First-principles data

cubic SrTiO3 (Pm-3m) with Cl on 2.08% of the O sites (1.0×10²¹ cm⁻³), periodic array of neutral dopants, at the undoped r2SCAN lattice, no spin-orbit coupling | LAK on r2SCAN geometries (remark: not checked against measurements; forms that distort the whole host were lower) | electron–dopant coupling strength (RMS matrix element × cell volume, Δk = 0.80 Å⁻¹, 0.09 eV from the CB edge) 10 eV Å³
first intermediate in the aqueous cleavage of the Ge-Ge bond of GeH(OH)2-GeH3 (a cluster model of germanium) by water (helped by NH3), 3 further explicit waters, etchant at 1 mol/L, associative path; at this point: adduct | ωB97M-V/SMD//B3LYP-D4 | Wiberg bond index (WBI) for the Ge-Ge bond to the departing group 0.92 | IAO net charge q(Ge) of the central atom 1.04 e | intrinsic atomic orbital (IAO) charge of the departing germanium 0.21 e
oxygen interstitial near the heterointerface of an amorphous La<sub>2</sub>O<sub>3</sub> film on amorphous SiO<sub>2</sub>, in a-SiO<sub>2</sub>, 4.8 Å from interface 2, nearest neighbours 1 O + 1 Si (q = 0) and 2 Si (q = -2) | HSE06 (remark: one site in one model; this method missed its lab check) | isotropic hyperfine coupling constant A<sub>iso</sub> of the 17O nucleus with the most spin density, charge state -1 -44.4 MHz
hafnon (hafnium silicate), O-site N, spin magnetic moments of 2 and 1 μB in charge states +3 and +2, respectively, metastable in charge state +2 | HISS (remark: one charge is never the lowest (negative U); the same atoms are lower as another defect; the spin is unsure) | mass-weighted structural difference ΔQ = (Σ m<sub>i</sub> ΔR_i²)^½ between charge states +3 and +2 3.89 amu^½ Å | maximum atomic displacement between charge states +3 and +2 0.57 Å
amorphous SiO2 with 2.1 OSiMe3 and 2.1 OH per nm², O atom (in C4H13HfO4; bonded to H, C and Hf) of reacted Hf(OMe)4 (turned into C4H13HfO4 (with H from the slab, on O)), coverage 0.69 per nm² | PBEsol ΔSCF on r2SCAN+rVV10 geometries (remark: not checked against measurements; one small patch, and a learned potential made the glass; the surface is metastable, as it has a lower form; other products may be lower) | O 1s BE shift (ref. O bound to C and Hf in Hf(OMe)4 vapor) 1.40 eV
an SnS-type monolayer of PbGeSSe (Ge and Se above, Pb and S below), in a form with the polar displacement turned along the zigzag axis, on the polar form's lattice | LDA (remark: not checked against measurements) | total energy minus that of the polar form 13.88 meV per 4-atom cell
reaction Ir(MeCp)(cod)* + O* → Ir(cyclo[C(CH2)CHCHCHCH])(cod)* + OH* on Ir(111) precovered with 5.0 O per nm², 1.61 nm² cell, cod: 1,5-cyclooctadiene | harmonic transition-state theory on r2SCAN+rVV10//rev-vdW-DF2 (remark: the same calculation in rev-vdW-DF2 missed its lab check on clean surfaces' barriers; may be too fast, as any rise to the separated fragments isn't counted) | log10(k<sub>f</sub>/s⁻¹) at 200 °C, per site at unit coverages -2.7 | log10(k<sub>f</sub>/s⁻¹) at 300 °C, per site at unit coverages 0.0 | log10(k<sub>f</sub>/s⁻¹) at 400 °C, per site at unit coverages 2.0
H-passivated Si(100)-2×1 surface made up of H–Si–Si–H dimers, band of the skeletal bend at Mo bonded to three N and Si (mixed with the skeletal bend at C bonded to three C and N; the higher in wavenumber of 2 such; 2 modes per cell) at the reacting site after the step Si-H* + Mo(NtBu)2(NMe2)2 → Si-Mo(NtBu)2(NMe2)* + HNMe2, cell area 1.2 nm² | rev-vdW-DF2 (remark: the product may have lower forms) | intensity-weighted harmonic frequency ΣI_iω_i/ΣI_i 508 cm^-1
h-boron nitride (space group P6<sub>3</sub>/mmc), pair made of antisite N on the B sublattice and B-site Mg, at the measured lattice, charge 0, spin 1/2, about C1 symmetry, nucleus: N with 3 N at 1.31 to 1.41 Å, part of the defect and with the most spin | HSE06 | p-orbital spin population in the atom's PAW sphere 0.342 electrons
aqueous [Ce(NO<sub>2</sub>)(H<sub>2</sub>O)<sub>7</sub>]²⁺ ion, distorted capped square antiprismatic, doublet, ligand bound by 2 O; ligand, in any protonation state: nitrite | B3LYP-D4/C-PCM with no outer waters | distance from the most positive H to its bonded O atom 0.971 Å | vibrational zero-point energy 457.2 kJ mol⁻¹ | coordination number of Ce 9
hydroxylated alpha-phase Al<sub>2</sub>O<sub>3</sub> (0001) with 15.3 × 10¹⁴ bridging OH groups per cm², C atom (in a molecule with no bond to the surface; bonded to 2 C and 2 Co) of intact adsorbed dicobalt hexacarbonyl tert-butylacetylene, adsorbed at an areal density of 0.73/nm² | HSE06 ΔSCF on r2SCAN+rVV10 geometries (remark: not checked against measurements) | core-level C 1s binding-energy shift (relative to C bonded to 2 C and 2 Co in gaseous CCTBA) -0.88 eV
short-circuited Pt(001)/BaTiO<sub>3</sub>(001)/Pt(001) capacitor with a tetragonal P4mm film, 17 cation planes, BaO termination, platinum (fcc) strained to fit the film, abrupt single-domain model, strontium replacing every outermost cation at the top interface, polarization pointing away from the top | LDA on r2SCAN+rVV10 geometries (remark: not checked against measurements) | change in electron barrier height at the top interface relative to the stoichiometric interface 0.27 eV
(0001) surface of β-Si<sub>3</sub>N<sub>4</sub> with 6.0 F/nm² and 6.0 NH/nm², C atom (in C11H13Hf; bonded to 3 H and Hf) of reacted HfCp2Me2 (split into C11H13FHf (with F from the slab, with no bond to the surface) and CH3 (on Si)), adsorbed at an areal density of 0.67/nm² | HSE06 ΔSCF on r2SCAN+rVV10 geometries (remark: not checked against measurements; other products may be lower) | core-level C 1s binding-energy shift (relative to C bonded to 3 H and Hf in gaseous HfCp2Me2) -0.02 eV
Nb,N-codoped polar orthorhombic ZrO<sub>2</sub> (Pca2₁) with Nb on 6.25% of cation sites and N on 3.12% of anion sites, fully relaxed, one Zr<sub>30</sub>Nb<sub>2</sub>O<sub>62</sub>N<sub>2</sub> SQS, lowest unconstrained polarization switching pathway found for 32 f.u. | LDA (remark: not checked against measurements; its saddle is one of uniform reversal) | ferroelectric switching energy barrier 33.8 meV per formula unit
wurtzite GaN (space group P63mc), As on N's site next to Zn on Ga's site, charge 0, spin 1/2, about Cs symmetry, nucleus: Ga with 3 N at 1.92 to 1.94 Å and 1 As at 2.28 Å, 2.28 Å from the atom with the most spin, mean of 2 alike | HSE06 (remark: the isotropic part lacks core polarization) | principal value of A(⁶⁹Ga) closest to zero -33.0 MHz | gallium-69 hyperfine parameter along the principal axis of second-strongest coupling -44.4 MHz | gallium-69 hyperfine parameter along the principal axis of strongest coupling -45.6 MHz
Ge(111) surface covered with adsorbed hydrogen, reaction GaCH3(g) + H* → GaH(CH3)* (insertion in a surface bond) at a surface Ge atom, 1.25 nm² surface cell | r2SCAN+rVV10 | new Ga-Ge bond length in the product 2.43 Å | new Ga-H bond length in the product 1.56 Å
rock-salt magnesium oxide, Mg-site Re, net magnetization 3 μB (q = +2), 2 μB (q = +1) | r2SCAN (remark: from an extrapolated curve; such barriers missed their lab check, and real ones can be far lower) | electron capture barrier E<sub>b</sub> (classical, CCD, initial charge state q = +2) 0.60 eV
wurtzite aluminum nitride, pair made of N-site S and Al-site Ga, charge 0, spin 1/2, about Cs symmetry, nucleus: S with 3 Al at 2.21 to 2.25 Å and 1 Ga at 2.36 Å, part of the defect, 2.36 Å from the atom with the most spin | HSE06 (remark: the isotropic part lacks core polarization) | ³³S principal hyperfine coupling constant of smallest magnitude -1.52 MHz | ³³S A-tensor eigenvalue with the middle absolute value -1.58 MHz | ³³S HFC tensor principal component (largest in magnitude) -1.98 MHz
Rh(CH<sub>2</sub>CHCH<sub>2</sub>)(CO)<sub>2</sub>* → Rh(CO)<sub>2</sub>* + CH<sub>2</sub>CHCH<sub>2</sub>* on Rh(111) | harmonic transition-state theory on optB88-vdW//rev-vdW-DF2 (remark: the same calculation in rev-vdW-DF2 missed its lab check on barriers; a ligand is bound by another atom than usual; DFT didn't follow the whole path) | common logarithm of the rate constant of the back reaction in s⁻¹ per site, at 300 °C and unit coverages 7.1
gas-phase dissociative electron attachment e⁻ + CrCp(OH) → CrCp + OH⁻ | B2GP-PLYP-D3(BJ)//ωB97X-D3(BJ) (remark: not checked against measurements) | thermodynamic energy threshold E<sub>thr</sub> at 0 K 2.68 eV
interstitial O in amorphous Ga-Zn oxide (Ga:Zn = 1:5), at a site where it rests at charge 0 as a peroxide ion, with O bonded to Zn at 2.02 Å, Zn at 2.03 Å, Zn at 2.10 Å, and O bonded to Zn at 1.96 Å, Zn at 2.16 Å, Fermi level at the conduction band minimum, against ½O2 | HSE06 (remark: a learned potential made the glass; not checked against measurements, and a related check on crystals missed; one site in one model) | E^f (q = 0) 0.83 eV
surface reaction Ti(C<sub>6</sub>H<sub>6</sub>)<sub>2</sub>(NH<sub>3</sub>)_ads → Ti(C<sub>6</sub>H<sub>6</sub>)<sub>2</sub>_ads + NH<sub>3</sub>_ads at the N/Ti-terminated (100) surface of TiN | r2SCAN+rVV10//rev-vdW-DF2 (remark: this method puts whole depositions too far uphill) | ΔE<sub>r</sub> (each adsorbed species calculated separately) -0.92 eV
isolated slab with 6 metal-atom layers built from bulk ferroelectric Pca21 HfO<sub>2</sub> in the (010) orientation, polar axis c, 2×1 cell, bare, doped with 2 Al for Hf and 1 O vacancy per 53 Å² cell, dopants in the outermost cation layer at the face with the higher vacuum level before doping | r2SCAN on r2SCAN+rVV10 geometries (remark: not checked against measurements) | Al incorporation energy with corundum as the source and monoclinic HfO<sub>2</sub> as the sink 0.128 eV per Al | change in vacuum level difference upon doping (initially higher-E<sub>vac</sub> face minus initially lower-E<sub>vac</sub> face) -0.27 eV
2H-MoS<sub>2</sub> (P63/mmc) doped on the S site to Cl/(Cl + S) = 6.25% (2.3×10²¹ cm⁻³), bulk layered crystal, periodic neutral dopants, undoped r2SCAN+rVV10 lattice, site symmetry 3m, no SOC | HSE06 on r2SCAN+rVV10 geometries (remark: not checked against measurements; another form is close in energy, and other methods may prefer it; the conduction band edge is ill-defined) | energy change from undoped to doped crystal for the lowest majority-spin sublevel of the conduction band minimum -0.974 eV | spectral weight of the lowest sublevel of the split conduction band edge (majority spin) 12 % | doping-induced shift of the second-lowest sublevel of the split conduction band edge (majority spin) -0.218 eV | spectral weight of the second-lowest component of the split conduction band edge, spin majority 37 % | shift on doping of the third-lowest level of the split conduction band edge (majority spin) -0.176 eV | majority-spin weight of the third-lowest level split from the CBM 18 %